According to r2SCAN-D4//PBE0-D3(BJ), gaseous PtBr2 (remark: spin-orbit coupling is treated only roughly) has an energy of the broken-symmetry singlet relative to the triplet of 21.5 kJ/mol.

According to PBE0-D3(BJ), gaseous NiBr2 has an energy of the broken-symmetry singlet relative to the triplet of 55.0 kJ/mol.

At the PBE0-D3(BJ) level, gaseous Ru(dmamp)2 (dmamp: 1-dimethylamino-2-methyl-2-propoxo) shows an energy of the broken-symmetry singlet relative to the triplet of 12.1 kJ/mol.

At the PBE0-D3(BJ) level, gaseous RuHF5 (remark: a species has a lower, rearranged form) shows an energy of the broken-symmetry singlet relative to the triplet of 29.6 kJ/mol.

At the ωB97M(2)//PBE0-D3(BJ) level, gaseous VI3 shows an energy of the broken-symmetry singlet relative to the triplet of 35.8 kJ/mol.

At the ωB97M-V//PBE0-D3(BJ) level, gaseous TiH2 shows an energy of the broken-symmetry singlet relative to the triplet of 35.0 kJ/mol.

At the PBE0-D3(BJ) level, gaseous NiF2 shows an energy of the broken-symmetry singlet relative to the triplet of 60.7 kJ/mol.

At the PBE0-D3(BJ) level, gaseous TiBr2 shows an energy of the broken-symmetry singlet relative to the triplet of 40.1 kJ/mol.

At the PBE0-D3(BJ) level, gaseous CrCl4 shows an energy of the broken-symmetry singlet relative to the triplet of 56.1 kJ/mol.

At the ωB97M(2)//PBE0-D3(BJ) level, gaseous IrBr (remark: spin-orbit coupling is treated only roughly) shows an energy of the broken-symmetry singlet relative to the triplet of 32.4 kJ/mol.

At the r2SCAN-D4//PBE0-D3(BJ) level, gaseous NiCl2(CO) (remark: a ground state's spin is unsure) shows an energy of the broken-symmetry singlet relative to the triplet of 12.9 kJ/mol.

At the ωB97M(2)//PBE0-D3(BJ) level, gaseous [WF5]2 (remark: a ground state's spin is unsure) shows an energy of the broken-symmetry singlet relative to the triplet of 0.6 kJ/mol.

At the PBE0-D3(BJ) level, gaseous [V(OiPr)4]2 (remark: a ground state's spin is unsure) shows an energy of the broken-symmetry singlet relative to the triplet of 0.4 kJ/mol.

According to ωB97M(2)//PBE0-D3(BJ), gaseous ZrCl2 (remark: a ground state's spin is unsure) has an energy of the broken-symmetry singlet relative to the triplet of 14.6 kJ/mol.

According to r2SCAN-D4//PBE0-D3(BJ), gaseous Fe(CO)3 has an energy of the broken-symmetry singlet relative to the triplet of 41.5 kJ/mol.

At the PBE0-D3(BJ) level, gaseous CoCp(CO)(thf) (thf: tetrahydrofuran) (remark: a ground state's spin is unsure) shows an energy of the broken-symmetry singlet relative to the triplet of 33.6 kJ/mol.